r2SCAN ΔSCF run on amorphous Ga-Zn oxide (Ga:Zn = 5:1), O atom (neighbours Ga at 1.83 Å (which has 5 O), Ga at 1.86 Å (4 O), Ga at 1.92 Å (4 O); 2.37 Å from the defect) at an O vacancy holding one H (charge -1; as H on metal; the missing O was bonded to 2 Ga and 1 Zn; nearest metals Ga at 1.4 Å, Ga at 1.8 Å, Zn at 2.8 Å, Ga at 3.2 Å and Ga at 3.3 Å) (remark: not checked against measurements; a learned potential made the glass; metals trap two of the electrons; without the cell's charged background, about 0.2 eV higher per unit of positive charge) finished: ΔBE(O 1s) relative to the O mean in the defect-free film = -0.21 eV
rev-vdW-DF2//r2SCAN+rVV10 run on Ge(110), with one H on each top Ge atom, etch step (*Ge)(*GeH)2Ge(CH3) + HF(g) → (*Ge)(*GeH)GeF(CH3) + *GeH2 (HF breaking the Ge-Ge chain bond), 1.36 nm² cell (remark: r2SCAN+rVV10 missed its lab check on barriers) finished: activation barrier relative to the adsorbed reactants = 1.96 eV, energy of the transition state with respect to the infinitely separated reactants = 1.77 eV, reverse activation barrier = 1.00 eV
r²SCAN run on F-43m ZnTe containing 5.6×10²⁰ cm⁻³ of Li_Zn defects (3.12% of Zn sites), ordered neutral dopants, lattice constants fixed at pristine r2SCAN+rVV10 values (remark: not checked against measurements) finished: spin–orbit coupling (SOC) contribution to the depth of EF below the valence band top for the pure host with rigid bands at the same hole density = 0.132 eV
r2SCAN+rVV10 run on Mo(C6H6)2 adsorbed on bare W(110), coverage 0.88 per nm², intact (remark: partly dissociated, with a bond stretched by over 18%) finished: E_def,surf = 0.47 eV
HSE06 on r2SCAN+rVV10 geometries run on Sc/W co-doped orthorhombic Pbcn HfO2 with 6.25% Sc and 3.12% W on the cation sites, zero external stress, random alloy modelled by one Hf29Sc2WO64 SQS (remark: not checked against measurements) finished: energy difference from the polar Pca2_1 phase, E − E(Pca2_1) = -16.7 meV per formula unit
RPBE//rev-vdW-DF2 run on reaction Ni(EtCp)2(g) + 2 SiH3N(CH3)2(g) → NiSi2(s) + 2 cyclo[C(CHCH3)CHCHCHCH](g) + 2 HN(CH3)2(g) + 3 H2(g) (remark: this method missed its lab check, putting depositions too far uphill) finished: ΔE_elec of reaction = 0.23 eV, free energy of reaction, ΔGr, at 200 °C and a partial pressure of 1 bar for each gas = -2.42 eV, free energy of reaction, ΔGr, at 300 °C and a partial pressure of 1 bar for each gas = -2.92 eV, free energy of reaction, ΔGr, at 400 °C and a partial pressure of 1 bar for each gas = -3.42 eV
r2SCAN+rVV10 run on (2×1)-reconstructed Si(100) surface with one Si–OH and one Si–H per dimer, all Si–OH on the same side of the row, C atom (in a molecule with no bond to the surface; bonded to H, 2 C and Hf; one of 5 alike) of intact adsorbed HfCp(NMe2)3, 0.85 nm⁻² coverage (remark: the surface is metastable, as it has a lower form) finished: C–H bond length = 1.08 Å, C–C bond length = 1.42 Å, C–Hf bond length = 2.52 Å, height relative to the topmost heavy atom of the surface before adsorption = 4.3 Å
r2SCAN+rVV10 run on isolated W adatom on Hf(0001) (remark: this method missed its lab check on metal adatoms; functionals disagree on its spin; the slab's magnetism may be an artefact) finished: energy of adsorption from the free atom (negative for stable adsorption) = -5.323 eV
r²SCAN run on cubic Y2O3, Ga interstitial migration, path: the lowest for long-range travel, charge +3 (remark: not checked against measurements) finished: minimum eigenvalue of ΔPij = Pij(saddle) − ⟨Pij(ground state)⟩, averaged over orientations, P being the elastic dipole tensor (positive for expansion) = -11.2 eV, middle eigenvalue of ΔP = P_saddle − ⟨P_ground state⟩, with ⟨ ⟩ the average over orientations (positive for lattice expansion) = -0.7 eV, largest principal value of the saddle-point elastic dipole tensor relative to the orientationally averaged ground-state dipole tensor (positive for lattice expansion) = 2.0 eV
r2SCAN+rVV10 run on ferroelectric o-phase (Pca21) Hf0.5Zr0.5O2 (001) layer between two grounded Ti-terminated TiN (111) contacts, 8 cation planes thick, ordered alloy, rock-salt TiN strained to fit the film, abrupt single-domain model, polarization counted from cubic fluorite, with 1/2 O removed for each outermost cation at its top interface, at the bottom electrode (remark: this method missed its lab check; includes any change in the interface's bonding) finished: ferroelectric modulation of the electron barrier height (polarisation away from minus towards the electrode) = 0.57 eV, λ_eff = 0.053 Å
r2SCAN+rVV10 run on Cl/Si0.5Ge0.5(100)-(2×1) at a coverage of one Cl on each dimer atom, etch step (*Si)SiCl3 + HCl(g) → *SiH + SiCl4(g) (HCl breaking the last Si-Si back bond; once the site has reacted with 2 HCl), Si center with initial d(Si–Cl) = 2.04, 2.04, 2.04 Å and d(Si–Si) = 2.38 Å, breaking the 2.38 Å bond, cell area 1.22 nm² (remark: includes the strain of a crowded layer; one random arrangement of the alloy) finished: barrier ZPE correction (referenced to the adsorbed initial state) = -0.07 eV, ZPE correction to the transition-state energy relative to the separated reactants = -0.05 eV, change in zero-point energy upon adsorption, before reaction = 0.03 eV
HSE06 on r2SCAN geometries run on a-InGaZnO4 cooled at a rate of 270 × 10¹² K/s, In atom (neighbours O at 2.10, 2.14, 2.19 and 2.40 Å; nearest metal Ga at 2.94 Å; 3.43 Å from the defect) with the most spin in its sphere at an O vacancy holding one H (charge 0; as H on metal; the missing O was bonded to 2 In and 1 Zn; nearest metals In at 2.0 Å, Zn at 2.1 Å, In at 2.6 Å, Ga at 3.2 Å and Ga at 3.3 Å) (remark: not checked against measurements; a learned potential made the glass; it may ionize in a larger cell; this method's Ga and In couplings were 30 to 70% too small in two measured radicals; the isotropic part lacks core polarization; this form is never the stable one in HSE06) finished: a_iso(¹¹⁵In) = 6850 MHz, smallest-magnitude eigenvalue of the In-115 hyperfine matrix = 6776 MHz, ¹¹⁵In HFCC (intermediate-magnitude principal component) = 6779 MHz, largest-magnitude principal value of the ¹¹⁵In hyperfine tensor = 6994 MHz